Calculated properties

Calculations on CH3NC(CH3)NCH2/ScSi(010) (Sc/Si-terminated, axis convention c < a < b) with optB88-vdW//rev-vdW-DF2 (remark: the same calculation in rev-vdW-DF2 missed its lab check; the program warned about an electronic state) yield an adsorption energy E_ads (negative = bound) of -3.45 eV and a formation energy taking CH4(g), NH3(g) and H2(g) as reference states of 2.58 eV.
Calculations on SiMe4 adsorbed on amorphous HfO2 with 6.7 OH per nm² (molecularly adsorbed at 0.84 per nm²) with HSE06-D3//r2SCAN+rVV10 (remark: not checked against measurements; one small patch, and a learned potential made the glass) yield an adsorption energy (negative if bound) of -0.85 eV.
With rev-vdW-DF2, we obtain for HCOOH on Mo(110) (remark: this method missed its lab check) an adsorption energy E_ads (negative = bound) of -1.69 eV and a formation energy taking H2O(g), CH4(g) and H2(g) as reference states of 0.28 eV.
With rev-vdW-DF2//r2SCAN+rVV10, we obtain for acetic acid adsorbed on a free monolayer of h-BN (molecularly adsorbed at 0.74 per nm²) (remark: not checked against measurements) an adsorption energy (negative if bound) of -0.28 eV.